Computed values

compound  case  method  remark  result
amorphous phase of In-Ga-Zn-O with 5:1:3 cation stoichiometry  O atom (bonded to 2 In and 1 Zn; 3.79 Å from the defect) at interstitial H (charge +1; as a hydroxyl; nearest metals Ga at 2.5 Å, In at 2.6 Å, In at 2.6 Å, In at 2.9 Å and In at 3.1 Å)  HSE06 on r2SCAN geometries  such values missed their lab check; a learned potential made the glass  ¹⁷O quadrupolar coupling constant C_Q 3.75 MHz
amorphous phase of In-Ga-Zn-O with 2:1:3 cation stoichiometry  O atom (neighbours Zn at 1.94 Å (which has 4 O), Zn at 1.97 Å (4 O), In at 2.08 Å (5 O), Zn at 2.47 Å (5 O); 3.86 Å from the defect) at an O vacancy (charge +2; the missing O was bonded to 1 In and 3 Zn; nearest metals Zn at 1.9 Å, Zn at 2.1 Å, In at 2.5 Å, Zn at 2.6 Å and Zn at 3.1 Å)  HSE06 on r2SCAN geometries  such values missed their lab check; a learned potential made the glass  ¹⁷O quadrupolar coupling constant C_Q 4.61 MHz; quadrupole asymmetry parameter η 0.70
amorphous In-Ga-Zn oxide (In:Ga:Zn = 1:1:2)  O atom (bonded to 1 In, 1 Ga and 1 Zn at 1.96 to 2.06 Å), defect-free, quenched sample 8  LAK on r2SCAN geometries  such values missed their lab check; a learned potential made the glass  ¹⁷O quadrupolar coupling constant C_Q -3.38 MHz
amorphous phase of In-Ga-Zn-O with 1:3:6 cation stoichiometry  O atom (bonded to 3 Zn at 1.86 to 1.89 Å), melt-quench model no. 7, without defects  r2SCAN with semicore states  such values missed their lab check; a learned potential made the glass  ¹⁷O quadrupolar coupling constant C_Q 4.37 MHz